Within AM05, neutral W on the Ta site in TaNb₂WC₃ in R3m (28-site supercell) is found to have a density of states within about 0.4 eV of the Fermi energy of 0.439 states/eV per atom.
Y₄AlSe₂ in P2₁/m was studied in MVS, where its density of states within about 0.4 eV of the Fermi energy equals 0.606 states/eV per atom.
Sr₄Mg₂In₆Al₇Cd in P4̄2m (two solute atoms far from each other) was studied in DFT-PBEsol, where its density of states within about 0.4 eV of the Fermi energy equals 0.290 states/eV per atom.
La₈As₅S₃ in R3̄m was studied in optB88-vdW, where its density of states within about 0.4 eV of the Fermi energy equals 0.306 states/eV per atom.
A Zr-for-Sc substitution (next to 4 Ag and 6 Ga) in Sc₂AgGa₂ in C2/m (1/12 substitution) was studied in r²SCAN+rVV10, where its density of states within about 0.4 eV of the Fermi energy equals 0.588 states/eV per atom.
A Zr-for-Al substitution in AlB₂ in P6/mmm (1/18 substitution) was studied in r²SCAN+SOC, where its density of states within about 0.4 eV of the Fermi energy equals 0.103 states/eV per atom.
Within rMS-RPBEl, a neutral N interstitial in CaW2B6 in Immm (27-atom cell) is found to have a density of states within about 0.4 eV of the Fermi energy of 0.261 states/eV per atom.
Within LAK, a neutral Ru monovacancy in MoRu₄Al₃ in P4/mmm (32-site supercell) is found to have a density of states within about 0.4 eV of the Fermi energy of 0.376 states/eV per atom.
Within r²SCAN+rVV10, a neutral Ga monovacancy (site 1 of 2) in ordered In₀.₅Ga₀.₅Sb in C222 (36-site supercell) is found to have a density of states within about 0.4 eV of the Fermi energy of 0.395 states/eV per atom.
Within DFT-HSE06, a Te-for-Se substitution (2-fold site) in a sheet of WSnS₂Se₂ (with 8.33% tellurium) is found to have a density of states within about 0.4 eV of the Fermi energy of 0.242 states/eV per atom.
A neutral Au vacancy (site 5 of 5) in MgAu14Al in P4/mmm (32-atom cell) was studied in rMS-RPBEl, where its density of states within about 0.4 eV of the Fermi energy equals 0.320 states/eV per atom.
A vanadium-for-Ti substitution in NiAs-type TiS (1/18 substitution) was studied in r²SCAN+SOC, where its density of states within about 0.4 eV of the Fermi energy equals 0.624 states/eV per atom.
Within HISS, a Ta-for-W substitution in WPt₃ in P6₃/mmc (1/6 substitution) is found to have a density of states within about 0.4 eV of the Fermi energy of 0.348 states/eV per atom.
A neutral Al monovacancy (8-fold site) in Rh₂NiAl₃ in P4/mmm (24-site supercell) was studied in HSE12s, where its density of states within about 0.4 eV of the Fermi energy equals 0.241 states/eV per atom.
Within mBEEF, a neutral N monovacancy (site 2 of 2) in Ti₈CN₃ in P4̄m2 (24-site supercell) is found to have a density of states within about 0.4 eV of the Fermi energy of 0.668 states/eV per atom.
Within HISS, Ti₃TaGa₂N₂ in P3m1 is found to have a density of states within about 0.4 eV of the Fermi energy of 0.322 states/eV per atom.
Ta3Nb4C3N4 in P3m1 was studied in DFT-HSE06, where its density of states within about 0.4 eV of the Fermi energy equals 0.351 states/eV per atom.
Bi₃SeS₃ in P2₁/m was studied in HSEsol (remark: doubtful), where its density of states within about 0.4 eV of the Fermi energy equals 0.193 states/eV per atom.
A Cd-for-Mg substitution (next to 6 Mg, 4 Sr and 2 Zn) in SrMg₄Zn in Pmma (1/16 substitution) was studied in vdW-DF-cx, where its density of states within about 0.4 eV of the Fermi energy equals 0.486 states/eV per atom.
Within SG4, TaNbAgF12 in P1 is found to have a density of states within about 0.4 eV of the Fermi energy of 0.214 states/eV per atom.
A neutral Ti monovacancy in Ti₂FeIr₂CuAl₂ in P4̄m2 (32-site supercell) was studied in DFT-PBEsol, where its density of states within about 0.4 eV of the Fermi energy equals 0.448 states/eV per atom.
A Cu-for-Rh substitution in Zr₆RhSn in Pm3̄ (1/4 substitution) was studied in r²SCAN+SOC, where its density of states within about 0.4 eV of the Fermi energy equals 1.012 states/eV per atom.
A neutral Sc vacancy in ScCu5 in F-43m (48-atom cell) was studied in DFT-HSE06, where its density of states within about 0.4 eV of the Fermi energy equals 0.420 states/eV per atom.
Ge substituting for Tl in Li3Tl in Fm-3m (1 in 8) was studied in AM05, where its density of states within about 0.4 eV of the Fermi energy equals 0.377 states/eV per atom.